Simulation summary

the gas-phase oxidative addition Ir(Me-amd)(CO)2 + CH3CH2I → Ir(Me-amd)(C2H5)I(CO)2, Me-amd: N,N'-dimethylacetamidinate
functional: r2SCAN-D4//ωB97X-D3(BJ)
remark: the same calculation in ωB97M-V missed its lab check on activation energies; backside and radical paths weren't searched
H(TS) − H(separated reactants) at 298 K on the singlet (S = 0) surface: 137.2 kJ mol⁻¹

β-Ga2O3, Fe-for-Ga substitution next to a Zr-for-Ga substitution, charge +1, spin 5/2, on the Ga site with 6 O at a mean 2.00 Å and the Ga site with 6 O at a mean 2.00 Å, about C1 symmetry, nucleus: O with 1 Ga at 1.85 Å, 1 Fe at 2.01 Å and 1 Zr at 2.01 Å, 2.01 Å from the atom with the most spin
functional: DD-PBE0 on HSE06 geometries
¹⁷O A_iso: -12.0 MHz
¹⁷O dipolar hyperfine coupling T (A∥ = a_iso + 2T): -2.17 MHz
quadrupolar coupling constant χ of oxygen-17: -3.74 MHz
site spin magnetisation (Voronoi-cell integration): 0.101 electrons

hydroxylated anatase TiO2(001) slab with 4.7 terminally bound OH per nm² of surface, N atom (in C6H18N3Zr; bonded to 2 C and Zr, and to Ti of the surface; one of 2 alike) of the adsorbed product of the step O-H* + Zr(NMe2)4 → O-Zr(NMe2)3* + HNMe2, at a coverage of 0.78/nm²
functional: r2SCAN on r2SCAN+rVV10 geometries
remark: the real surface's full reconstruction is left out; the product may have lower forms
ground-state Bader charge of N: -1.27 e
N Bader charge (core-hole state, incl. hole charge): -1.21 e
adsorbate's uptake of Bader electrons in response to core ionisation (overstates the charge transfer): 0.31

4H-SiC(11-20), clean before adsorbing 18.6 F nm⁻², 1.07 nm² surface cell
functional: r2SCAN+rVV10
remark: a rebuilt layer, which a real surface needn't reach
average Bader charge before modification on lifted surface Si bonded to 3 added F: 2.76 e
mean Bader charge on the modified surface, lifted Si bonded to 3 added F: 3.30 e
Si–C bond length before modification, averaged over the intact back bonds of raised surface Si bonded to 3 added F: 1.772 angstrom
Si–C bond length following modification, averaged over the intact back bonds of raised surface Si bonded to 3 added F: 1.869 angstrom

polar orthorhombic (Pca21) HfO2 with Mg on 6.25% of the cation sites and Mo on 6.25% of the cation sites, zero external stress, random alloy modelled by one Hf28Mg2Mo2O64 SQS
functional: DFT (r2SCAN)
remark: not checked against measurements
computed band gap Eg (counting any defect levels): 2.2 eV

slab model of the monoclinic ZrO2 (-111) surface (P21/c, free-standing, 6 cation layers), Zr-site Zn doping in the second metal layer, 1 Zn and 1 vacant O site per 44 Å² of film, uncapped
functional: PBEsol on r2SCAN+rVV10 geometries
remark: not checked against measurements
ΔE_sol for host + wurtzite ZnO → doped host + monoclinic ZrO2: 1.621 eV per Zn
change in vacuum-level offset upon doping (face nearer the dopants minus far face): -0.01 eV

amorphous 1:4:1 indium-gallium-zinc oxide, O atom (bonded to 3 Ga and 1 Zn; 3.47 Å from the defect) at interstitial H (charge -1; as a hydroxyl; nearest metals Ga at 2.4 Å, In at 2.4 Å, Ga at 2.5 Å, Zn at 2.6 Å and Ga at 2.7 Å)
functional: DFT (r2SCAN)
remark: such values missed their lab check; a learned potential made the glass; metals trap two of the electrons, and in HSE06 such forms are almost never as stable as charge +1
¹⁷O QCC (C_Q): -1.12 MHz
quadrupole asymmetry parameter η: 0.61

m-HfO2, Nb-for-Hf substitution next to a Sr-for-Hf substitution, charge 0, spin 1/2, about C1 symmetry, nucleus: Nb with 7 O at 1.83 to 2.27 Å, part of the defect, 3.87 Å from the atom with the most spin
functional: r2SCAN on HSE06 geometries
remark: transition-metal guests' couplings missed their lab check; this charge is never the stable one; in a test radical the isotropic part was over 25% off the all-electron value
isotropic hyperfine parameter a(⁹³Nb): -0.38 MHz
dipolar ⁹³Nb hyperfine coupling T (A∥ = A_iso + 2T): 0.22 MHz

SiF2N(CH3)2(ads) → SiFN(CH3)2(ads) + F(ads) on tetragonal MoSi2(110) (Mo/Si termination)
functional: r2SCAN+rVV10//rev-vdW-DF2
remark: not checked against measurements
energy of reaction with all species adsorbed separately: 0.67 eV

wurtzite ZnO with 8.33% Ca on the cation sublattice, uniform switching path through layered-hexagonal, (0001) film, ε_biax = -2%, one quasirandom Zn44Ca4O48 cell
functional: DFT (PBEsol)
remark: the same calculation in r2SCAN+rVV10 missed its lab check; real films switch at far lower fields
intrinsic coercive field from the maximum slope of the switching path, forward: 37.1 MV/cm
intrinsic coercive field from the maximum slope of the switching path, backward: 37.3 MV/cm

amorphous In-Ga oxide (In:Ga = 1:1), Ga atom (bonded to 4 O; 3.32 Å from the defect) at interstitial H (charge -1; as H on metal; nearest metals In at 1.8 Å, In at 2.1 Å, In at 3.1 Å, Ga at 3.3 Å and Ga at 3.3 Å)
functional: LAK on r2SCAN geometries
remark: such values missed their lab check; a learned potential made the glass; usually not the lowest form at this charge; includes a lasting rearrangement of the glass
NQCC C_Q for Ga-71: -8.5 MHz

indium zinc oxide (amorphous, 5 In per 1 Zn), O atom (bonded to 4 In; 3.08 Å from the defect) at an O vacancy holding one H (charge +1; as H on metal; the missing O was bonded to 3 In and 1 Zn; nearest metals In at 1.8 Å, In at 2.0 Å, Zn at 2.2 Å, In at 2.4 Å and In at 3.4 Å)
functional: HSE06 on r2SCAN geometries
remark: such values missed their lab check; a learned potential made the glass; includes a lasting rearrangement of the glass; the sign means little, as η is near 1
¹⁷O QCC (C_Q): 2.01 MHz

amorphous AlN with one added Ni atom, charge state +2, EF at midgap, averaged over the lowest-energy site of each cell
functional: DFT (r2SCAN)
remark: not checked against measurements; a learned potential made the glass
solution energy with respect to elemental bulk Ni: 2.37 eV
insertion energy relative to an isolated Ni atom: -2.22 eV

polar Pca2₁ Hf0.5Zr0.5O2 containing La on 12.5% of cation sites together with compensating O-site vacancies on 3.12% of O sites, polar-phase (111) in-plane lattice, ε∥ = 0%, this phase in its lowest-energy epitaxial orientation, single quasirandom Hf14Zr14La4O62 supercell
functional: HSE06 on r2SCAN+rVV10 geometries
remark: not checked against measurements
energy relative to the polar o-phase (Pca2_1) film: 0.0 meV per formula unit

an O vacancy holding one H in amorphous In-Sn-Zn oxide (In:Sn:Zn = 1:1:1), charge 0, with H bonded to Sn at 1.83 Å, Sn at 2.12 Å, and 2.52 Å from the nearest O
functional: DFT (r2SCAN)
remark: a learned potential made the glass
net atomic charge of H from Bader analysis: -0.42 e

interstitial H near the interface of SiO2 on relaxed Si0.75Ge0.25(001), amorphous SiO2 layer, 5.8 Å away from interface 2, bonded to 1 oxygen when the charge is +1 and to 1 silicon when it is -1
functional: hybrid DFT (HSE06)
remark: one site in one model; its depth differs with its charge; this method missed its lab check
defect effective U parameter centered on charge state 0: -1.33 eV

α-quartz GeO2 in P3121, B on Ge's site, net spin 2 μB at charge +1 and 1 μB at charge 0, in a metastable form at charge +1
functional: DD-r2SCAN
remark: the same atoms are lower as another defect; such values missed their lab check
PL FWHM (0 K, electron capture, initial charge +1): 0.66 eV

bare Co(0001), F atom (bonded to 3 Co of the surface; one of 2 alike) of reacted SF4 (split into F2S (on Co) and 2 × F (on Co)), coverage 1.19 per nm²
functional: PBEsol ΔSCF on r2SCAN+rVV10 geometries
remark: not checked against measurements; other products may be lower
ΔEB(F 1s) + Φ(adsorbate-free surface), relative to the average over 4 F bonded to S in gaseous SF4: -4.94 eV

antipolar orthorhombic (Pbca) HfO2 with Mg on 3.12% of the cation sites and Mo on 3.12% of the cation sites, stress-free, one quasi-random Hf30MgMoO64 cell
functional: DFT (PBEsol)
remark: not checked against measurements
shortest pseudocubic lattice parameter: 4.984 angstrom
bpc (apc ≤ bpc ≤ cpc): 5.042 angstrom
longest pseudocubic lattice parameter: 5.208 angstrom

tetragonal SrTiO3 in I4/mcm, Cd on Ti's site, net spin 1 μB at charge +1 and 0 μB at charge 0, in a metastable form at charge 0
functional: HSE06 + one-dimensional multiphonon theory
remark: depends on the cell's size; may include a distortion of the host itself; other routes probably dominate; such values missed their lab check badly, and real capture can be far faster
direct multiphonon electron capture cross-section at 300 K, charge state +1: 4.3e-19 cm²
direct multiphonon electron capture cross-section at 150 K, charge state +1: 8.9e-20 cm²
direct multiphonon electron capture cross-section at 450 K, charge state +1: 1.6e-18 cm²
electron capture coefficient Cn at 300 K by direct multiphonon capture, initial charge state +1: 4.9e-12 cm³/s
activation energy of the electron capture cross-section near 300 K, charge state +1: 0.08 eV

cluster of 6 Ta atoms on a WS2 monolayer, most stable configuration found, no reaction with the surface
functional: r2SCAN+rVV10
remark: this method missed its lab check; the intact adatom is only metastable; rests on an intact structure that is metastable against reacting with the surface; the program warned about an electronic state
binding energy per atom relative to isolated adatoms (positive = bound): 3.23 eV
energy required to detach a single atom from the cluster onto the bare surface as an isolated adatom: 4.82 eV

θ-Al2O3, N-for-O substitution next to the H interstitial, charge +1, spin 1/2, on the O site with 3 Al at a mean 1.79 Å, about C1 symmetry, nucleus: O with 3 Al at 1.75 to 1.88 Å, 2.84 Å from the atom with the most spin
functional: r2SCAN on HSE06 geometries
remark: this charge is never the stable one
quadrupolar coupling constant χ of oxygen-17: 2.82 MHz
site spin magnetisation (Voronoi-cell integration): 0.013 electrons

amorphous Si3N4 surface terminated with 4.3 NH2 and 4.3 NH per nm², etch step (*N)SiF3 + HF(g) + HF(g) → *NH + HF(g) + SiF4(g) (HF breaking the last Si-N back bond, with a second HF as the proton's relay; once the site has reacted with 2 HF), four-coordinate Si site, Si-F = 1.57/1.58/1.59 Å and Si-N = 1.68 Å in the initial state, 1.68 Å bond dissociates, 1.16 nm² periodic cell
functional: RPBE//r2SCAN+rVV10
remark: r2SCAN+rVV10 missed its lab check on barriers; a barrierless path may exist; a higher saddle may lie on the way; its edge-sharing tetrahedra may be unusually reactive; one patch of a glass that a learned potential made; one site of one small amorphous model; the by-product is still bonded; the reference surface relaxed to a lower form; the saddle covers only a later part of the step; the saddle covers only part of the step; the surface is metastable, as it has a lower form
transition-state energy relative to the adsorbed products: 0.59 eV

otherwise adsorbate-free InP(110) surface, reaction AsH2* → AsH* + H* (decomposition of an adsorbed fragment; the group's H moves to a surface P atom that is three or more bonds from its site) at two bonded surface atoms (In-AsH2 and P-H), 1.47 nm² surface cell
functional: RPBE//r2SCAN+rVV10
remark: not checked against measurements
net energy change on reaction, ΔE: 0.59 eV